DFT results

DFT-r2SCAN gives HfO2 in the tetragonal P42/nmc structure with Y replacing 6.25% of the cations, charge-balanced by vacancies on 1.56% of the O sites (in-plane cell vectors of the polar phase's (001) plane scaled by +3% biaxial strain, own orientation of lowest energy, one special quasi-random Hf30Y2O63 cell) (remark: not checked against measurements; the tetragonal cell is distorted, and is tetragonal only on average) a mean optical permittivity of 4.46.
r²SCAN+rVV10 gives the polar Pca2₁ phase of Hf0.5Zr0.5O2 with 12.5 cat.% Sn (stress-free, Hf14Zr14Sn4O64 SQS supercell, one configuration) (remark: not checked against measurements) a mean optical permittivity of 4.85.
DFT-r2SCAN predicts that tetragonal (P42/nmc) Hf0.5Zr0.5O2 with Fe on 18.8% of the cation sites and compensating vacancies on 4.69% of the O sites (stress-free, one quasi-random Hf13Zr13Fe6O61 cell) (remark: not checked against measurements; the tetragonal cell is distorted, and is tetragonal only on average) has a mean optical permittivity of 5.09.
DFT (LDA) predicts that HfO2 in the tetragonal P42/nmc structure with Ca replacing 3.12% of the cations, charge-balanced by vacancies on 1.56% of the O sites (in-plane cell vectors of the polar phase's (001) plane scaled by -1% biaxial strain, own orientation of lowest energy, one special quasi-random Hf31CaO63 cell) (remark: not checked against measurements) has a mean optical permittivity of 5.15.
r²SCAN+rVV10 predicts that HfO2 in the tetragonal P42/nmc structure with La replacing 6.25% of the cations, charge-balanced by vacancies on 1.56% of the O sites (in-plane cell vectors of the polar phase's (111) plane scaled by +1% biaxial strain, own orientation of lowest energy, one special quasi-random Hf30La2O63 cell) (remark: not checked against measurements; the tetragonal cell is distorted, and is tetragonal only on average) has a mean optical permittivity of 4.70.
DFT-PBEsol predicts that vacancy-compensated Be-doped HfO2 (monoclinic, P21/c) with 3.12% Be on cation sites and 1.56% vacancies on O sites (stress-free, Hf31BeO63 SQS supercell, one configuration) (remark: not checked against measurements) has a mean optical permittivity of 4.87.
r²SCAN+rVV10 gives monoclinic HfO2, space group P21/c, with Ga on 12.5% and Ta on 12.5% of cation sites (stress-free, Hf24Ga4Ta4O64 SQS supercell, one configuration) (remark: not checked against measurements) a mean optical permittivity of 4.67.
r²SCAN+rVV10 gives the P21/c monoclinic phase of Hf0.5Zr0.5O2 with Ge dopants occupying 25% of cation sites (stress-free, Hf12Zr12Ge8O64 SQS supercell, one configuration) (remark: not checked against measurements; the monoclinic phase is strongly distorted) a mean optical permittivity of 4.63.
DFT (LDA) predicts that tetragonal (P42/nmc) ZrO2 with Sr on 6.25% of the cation sites and compensating vacancies on 3.12% of the O sites (clamped to the polar phase's (001) plane at 0% biaxial strain, in its own lowest orientation, one quasi-random Zr30Sr2O62 cell) (remark: not checked against measurements) has a mean optical permittivity of 5.40.
r²SCAN+rVV10 gives P21/c-phase Hf0.5Zr0.5O2 with 6.25% of cation sites La, 6.25% of cation sites Sc and 3.12% of O sites vacant to compensate charge (stress-free, Hf14Zr14La2Sc2O62 SQS supercell, one configuration) (remark: not checked against measurements) a mean optical permittivity of 4.67.
DFT-r2SCAN predicts that P42/nmc ZrO2 containing 6.25 cation% Sn and non-compensating O vacancies on 3.12% of the O sublattice (stress-free, Zr30Sn2O62 SQS supercell, one configuration) (remark: not checked against measurements) has a mean optical permittivity of 5.23.
DFT-r2SCAN gives ZrO2 in the tetragonal P42/nmc structure with Mg replacing 3.12% of the cations, charge-balanced by vacancies on 1.56% of the O sites (in-plane cell vectors of the polar phase's (001) plane scaled by -2% biaxial strain, own orientation of lowest energy, one special quasi-random Zr31MgO63 cell) (remark: not checked against measurements) a mean optical permittivity of 5.03.
DFT-r2SCAN predicts that vacancy-compensated Sm-doped ZrO2 (monoclinic, P21/c) with 6.25% Sm on cation sites and 1.56% vacancies on O sites (stress-free, Zr30Sm2O63 SQS supercell, one configuration) (remark: not checked against measurements) has a mean optical permittivity of 4.77.
DFT-PBEsol gives cation-codoped polar orthorhombic ZrO2 containing Mg (3.12% of cation sites) and Nb (6.25% of cation sites) (stress-free, Zr29Nb2MgO64 SQS supercell, one configuration) (remark: not checked against measurements) a mean optical permittivity of 5.58.
DFT-PBEsol predicts that ZrO2 (polar orthorhombic, Pca2_1) co-doped with La on 6.25% and Si on 3.12% of cation sites, with charge-compensating vacancies on 1.56% of the O sublattice (stress-free, Zr29La2SiO63 SQS supercell, one configuration) (remark: not checked against measurements; the cell is held, and may deform if free) has a mean optical permittivity of 5.38.
DFT-HSE06 gives monoclinic (P21/c) Hf0.5Zr0.5O2 where V occupies 12.5% of the cation sites and N occupies 6.25% of the anion sites (stress-free, Hf14Zr14V4O60N4 SQS supercell, one configuration) (remark: not checked against measurements) a mean optical permittivity of 4.65.
DFT (LDA) gives the tetragonal P42/nmc phase of ZrO2 with 12.5% Si on cation sites, the dopants filling neighbouring cation planes one after another, planes normal to the polar phase's b axis (Zr28Si4O64 cell at its equilibrium lattice parameters) (remark: not checked against measurements) a mean optical permittivity of 5.35.
DFT-HSE06 predicts that polar Pca2₁ HfO2 containing Mg on 6.25% of cation sites together with compensating O-site vacancies on 3.12% of O sites (stress-free, Hf30Mg2O62 SQS supercell, one configuration) (remark: not checked against measurements) has a mean optical permittivity of 4.29.
DFT (LDA) predicts that Hf0.5Zr0.5O2 in the tetragonal P42/nmc structure with Ga replacing 6.25% of the cations, charge-balanced by vacancies on 1.56% of the O sites (in-plane cell vectors of the polar phase's (111) plane scaled by +1% biaxial strain, own orientation of lowest energy, one special quasi-random Hf15Zr15Ga2O63 cell) (remark: not checked against measurements; the tetragonal cell is distorted, and is tetragonal only on average) has a mean optical permittivity of 5.28.
DFT-HSE06 predicts that ZrO2, tetragonal, S.G. P42/nmc, cation sites 9.38% Al and 9.38% V (stress-free, Zr26Al3V3O64 SQS supercell, one configuration) (remark: not checked against measurements; the tetragonal cell is distorted, and is tetragonal only on average; the cell is held, and may deform if free) has a mean optical permittivity of 4.68.
DFT-r2SCAN predicts that polar orthorhombic (Pca21) ZrO2 with La on 6.25% of the cation sites and H on 3.12% of the anion sites (stress-free, one quasi-random Zr30La2O62H2 cell) (remark: not checked against measurements) has a mean optical permittivity of 5.02.
r²SCAN+rVV10 predicts that polar Pca2₁ Hf0.5Zr0.5O2 containing Pb on 6.25% of cation sites together with compensating O-site vacancies on 3.12% of O sites (stress-free, Hf15Zr15Pb2O62 SQS supercell, one configuration) (remark: not checked against measurements) has a mean optical permittivity of 5.02.
DFT-PBEsol predicts that HfO2 in the tetragonal P42/nmc structure with Bi replacing 12.5% of the cations, charge-balanced by vacancies on 3.12% of the O sites (stress-free, Hf28Bi4O62 SQS supercell, one configuration) (remark: not checked against measurements; the tetragonal cell is distorted, and is tetragonal only on average) has a mean optical permittivity of 5.42.
DFT-PBEsol predicts that monoclinic (P21/c) ZrO2 where V occupies 12.5% of the cation sites and N occupies 6.25% of the anion sites (stress-free, Zr28V4O60N4 SQS supercell, one configuration) (remark: not checked against measurements) has a mean optical permittivity of 5.72.
DFT (LDA) predicts that Hf0.5Zr0.5O2, tetragonal, S.G. P42/nmc, cation sites 6.25% La and 6.25% Ta (in-plane cell vectors of the polar phase's (001) plane scaled by 0% biaxial strain, own orientation of lowest energy, one special quasi-random Hf14Zr14La2Ta2O64 cell) (remark: not checked against measurements) has a mean optical permittivity of 5.38.
DFT (LDA) gives 12.5 cat.% Al + 6.25 cat.% Ce co-doped tetragonal HfO2 (P42/nmc) with compensating O vacancies on 3.12% of O sites (stress-free, Hf26Al4Ce2O62 SQS supercell, one configuration) (remark: not checked against measurements; the tetragonal cell is distorted, and is tetragonal only on average) a mean optical permittivity of 5.07.
DFT-r2SCAN predicts that ZrO2 (polar orthorhombic, No. 29) doped with Y on 12.5% of cation sites and F on 6.25% of anion sites (stress-free, Zr28Y4O60F4 SQS supercell, one configuration) (remark: not checked against measurements) has a mean optical permittivity of 4.77.
DFT-PBEsol gives Ce-doped tetragonal HfO2 (P42/nmc) with 6.25% of the cation sites substituted (stress-free, Hf30Ce2O64 SQS supercell, one configuration) (remark: not checked against measurements) a mean optical permittivity of 5.37.
r²SCAN+rVV10 gives tetragonal (P42/nmc) HfO2 with Al on 12.5% of the cation sites and compensating vacancies on 3.12% of the O sites (clamped to the polar phase's (111) plane at +2% biaxial strain, in its own lowest orientation, one quasi-random Hf28Al4O62 cell) (remark: not checked against measurements; the tetragonal cell is distorted, and is tetragonal only on average) a mean optical permittivity of 4.44.
DFT-r2SCAN gives the P21/c monoclinic phase of ZrO2 with Ti dopants occupying 25% of cation sites (stress-free, Zr24Ti8O64 SQS supercell, one configuration) (remark: not checked against measurements) a mean optical permittivity of 5.24.
r²SCAN+rVV10 predicts that P21/c-phase Hf0.5Zr0.5O2 with 6.25% of cation sites La, 6.25% of cation sites Al and 3.12% of O sites vacant to compensate charge (stress-free, Hf14Zr14La2Al2O62 SQS supercell, one configuration) (remark: not checked against measurements) has a mean optical permittivity of 4.61.
DFT-r2SCAN predicts that tetragonal (P42/nmc) HfO2 with Sc on 6.25% of the cation sites and compensating vacancies on 1.56% of the O sites (clamped to the polar phase's (111) plane at -2% biaxial strain, in its own lowest orientation, one quasi-random Hf30Sc2O63 cell) (remark: not checked against measurements; the tetragonal cell is distorted, and is tetragonal only on average) has a mean optical permittivity of 4.59.